## wurtzite AlN (space group P63mc), substitutional Co on the Al site, charge 0, spin 2, about Cs symmetry, nucleus: Al with 4 N at 1.88 to 1.90 Å, 3.13 Å from the atom with the most spin, mean of 2 alike
HSE06 hybrid DFT results
aluminum-27 nuclear quadrupole coupling eQV_zz/h: 1.57 MHz
η: 0.67
Voronoi atomic spin population ρ: 0.007 electrons
local p-channel spin population (PAW-sphere projection): 0.001 electrons
d contribution to the site's PAW-sphere spin magnetisation: 0.003 electrons